{"formula": "W2Ir4CuNi", "sg": "P4/nmm", "case": "-1.5% biaxial strain in the (001) plane", "xc": "PET-OMAD-S (machine-learned potential)", "volume [Å³/atom]": 13}
{"formula": "SrNb2Se6", "sg": "P-31m", "xc": "r2SCAN", "formation energy [eV/atom]": -1.1}
{"formula": "Li2HgSiSe4", "sg": "Ama2", "xc": "HSE06", "density [g/cm³]": 4.746, "mean distance to the nearest neighbour [Å]": 2.383, "lattice constant a [Å]": 8.389, "lattice constant b [Å]": 8.379, "lattice constant c [Å]": 11.12}
{"formula": "Ba2VInAl2S8", "sg": "P-42m", "case": "cell parameters taken from Sr2VInAl2S8", "xc": "PET-OMat-S (machine-learned potential)", "shear modulus (Hill average) [GPa]": 15.24, "Young's modulus (Hill average) [GPa]": 40.92, "elastic constant C11 [GPa]": 71.31, "elastic constant C12 [GPa]": 24.95, "elastic constant C13 [GPa]": 26.07, "elastic constant C33 [GPa]": 97.50}